{"compound": "gas-phase abstraction Ru(acac)2(CO)2 + CH3 → Ru(CH3C(O)CHC(CH2)O)(acac)(CO)2 + CH4", "system": "acac: acetylacetonate", "method": "r2SCAN-D4//ωB97X-D3(BJ)", "remark": "the same calculation in ωB97M-V missed its lab check on transition metals' reaction enthalpies", "ΔH_r(T = 298 K) [kJ/mol]": -47.8}
{"compound": "rhombohedral AlLaO3", "space_group": "R-3c, rhombohedral", "system": "vanadium-for-aluminum substitution, global-minimum configuration found for each charge state", "method": "DFT (r2SCAN)", "remark": "rough, as the host's stress is far from linear; the supercell may bias an open shell's anisotropy; not checked against measurements", "rate of change of formation energy with (001) in-plane biaxial tensile strain at charge 0 [meV/%]": -143, "strain derivative of the defect formation energy for uniaxial stress along [100] (tensile strain positive), charge state 0, minimum over defect orientations [meV/%]": -40, "strain derivative of the defect formation energy for uniaxial stress along [100] (tensile strain positive), charge state 0, maximum over defect orientations [meV/%]": -22}
{"compound": "SnO2 glass", "system": "reaction Sn-O + HBr → Sn-Br + H-O of one molecule with one Sn-O bond, one bond chosen for product stability, 1.98 Å long, coordination 6 O at the attacked Sn and 2 Sn at the leaving O, angle at that O 125°", "method": "r2SCAN+rVV10", "remark": "this method missed its lab check on reaction energies; a learned potential made the glass; other bonds change too; the search is unsure in glasses with a metal; the molecule falls apart with no barrier; includes a lasting rearrangement of the glass", "E(product) − E(empty glass) − E(free molecule) [eV]": -0.07}
{"compound": "α-cristobalite SiO2(101) surface with 4.9 single silanol groups per nm²", "system": "C atom (in C9H17N2O3Ti; bonded to H and 2 C; C-C 1.34 to 1.49 Å) of the adsorbed product of the step O-Ti(C5H5)(NMe2)2* + O3 → O-Ti(NMe2)2(C5H5O3)* (earlier: TiCp(NMe2)3 binds at O-H and loses NMe2 as HNMe2), areal coverage of 0.61 per square nanometer", "method": "r2SCAN ΔSCF on r2SCAN+rVV10 geometries", "remark": "its lab check passed, but had no case like this; the product may have lower forms", "C 1s binding energy (referenced to the vacuum level of the adsorbate-free surface, calibrated to one measured line) [eV]": 289.65}